Simulation summary

| compound | symmetry | case | theory | remark | result |
|---|---|---|---|---|---|
| hydroxylated monoclinic HfO2(-111), with 2.3 terminal OH and 2.3 bridging OH per nm² | - | C atom (in CH3; bonded to 3 H, and to O of the surface) of reacted CH2 (turned into CH3 (with H from the slab, on O)), coverage 0.76 per nm² | r²SCAN+rVV10 | other products may be lower | bond length d(C-H) 1.10 Å; adsorbate–substrate bond distance d(C–O) 1.41 Å; height relative to the topmost heavy atom of the surface before adsorption 1.2 Å |
| MoSi$_2$ | - | step running along the [1$\bar{1}$1] direction on the (110) facet, C11b structure, unreconstructed, one layer high, from the vicinal (2 1 -1) surface with terraces 5.9 Å wide, second lowest-energy edge termination in PBEsol at midway chemical potentials, whose least coordinated atom is Si with 5 neighbours, with 1 more Si atom per period than the crystal and its terraces would have | LDA on rescaled PBEsol geometries | the same calculation in r2SCAN+rVV10 missed its lab check | E$_{step}$ per period (μ halfway between the pure-element limits) 830 meV; step formation energy β per unit length (chemical potentials halfway between the elemental limits) 184.6 meV/Å; formation energy per step period at the chemical potential of elemental molybdenum 1266 meV; formation energy per step period at the chemical potential of elemental silicon 394 meV |
| decomposition of surface-bound C$_2$H$_6$ to 2 surface-bound CH$_3$ fragments on the Rh(111) facet | - | - | optB88-vdW//rev-vdW-DF2 | the same calculation in rev-vdW-DF2 missed its lab check | E$_{TS}$ − E$_{IS}$, with the adsorbed reactant as initial state 2.07 eV; transition-state energy referenced to the vapour-phase reactant 1.72 eV |
| α-N$_4$Si$_3$ | P31c, #159 | $\mathrm{Ag_{Si}}$ defect, 6c Wyckoff site, 4 N neighbors, mean distance 1.74 Å | r²SCAN with HSE06 band edges | - | no-phonon line energy for electron trapping by the defect in charge state -1 3.65 eV; lattice relaxation energy for electron capture by the -1 charge state 0.73 eV; average vibrational quantum for electron capture by a centre of charge -1 78 meV; classical energy barrier to non-radiative electron capture by the defect in charge state -1 2.95 eV; spectral width of the emission at room temperature (e⁻ capture, initial q = -1) 0.59 eV |
| bare alpha-Al$_2$O$_3$ (0001) | - | C atom (bonded to 3 H and N; one of 2 alike) of intact adsorbed SiMe3(NMe2), surface coverage 0.73 nm⁻² | r²SCAN ΔSCF on r²SCAN+rVV10 geometries | not checked against measurements | ΔE$_B$(C 1s) relative to C bound to one N and 3 H in gaseous (CH3)3SiN(CH3)2 -0.11 eV; initial-state contribution to ΔE$_B$(C 1s), referenced to the C site with one N and 3 H neighbors in (CH3)3SiN(CH3)2(g) 0.87 eV; final-state term of ΔE$_B$(C 1s) relative to C bonded to 3 H and N in gaseous (CH3)3SiN(CH3)2 -0.98 eV |
| surface reaction SiCl$_3$OC(CH$_3$)(CHC(CH$_3$)(O))(ads) → acac(ads) + SiCl$_3$(ads) on IrSi(011) with Si termination (lattice parameters b < a < c) | - | acac: acetylacetonate | r²SCAN+rVV10//rev-vdW-DF2 | not checked against measurements; a lower, chelated state may have been missed | reaction energy at infinite separation of the adsorbed species -0.96 eV |
| rutile TiO2 with 2 Al for Ti and 1 O vacancy in 16 formula units | - | lowest arrangement found, (101) film at -1% biaxial strain, space group P1, the ideal rutile cell's axes | PBEsol on r²SCAN+rVV10 geometries | not checked against measurements; the rutile cell can't hold a distortion that may lower it; for one orientation of the dopants | average a-axis dynamical effective charge of aluminum 3.92 e; mean Born charge of aluminum in the b direction 3.91 e; average Born effective charge of Al along the c axis 3.47 e; average a-axis dynamical effective charge of titanium 5.58 e; mean Born charge of titanium in the b direction 5.54 e; average Born effective charge of Ti along the c axis 7.09 e |
| gaseous GeCl2 | - | name: germanium dichloride | r²SCAN-D4//ωB97X-D3(BJ) | not checked against measurements | adiabatic ionization energy 9.99 eV; vertical electron affinity EA_v 1.26 eV; EA_ad 1.52 eV; anion VDE 1.71 eV |